{"compound": "CsCl-type ZnAu", "method": "DFT-PBEsol", "remark": "the lattice has imaginary phonons at 295 K in one or more functionals", "cell parameter a [Å]": 3.1285, "expt.": "a = 3.151 Å (single crystal, 286 K, X-ray diffraction)"}
{"compound": "layered hexagonal (held flat) Al0.83Sc0.17N with Y on 12.5% of the cation sites", "system": "stress-free, one quasi-random Al34Sc8Y6N48 cell", "method": "DFT (r2SCAN)", "remark": "not checked against measurements", "a-axis lattice constant [Å]": 3.452, "unit-cell edge c [Å]": 4.362}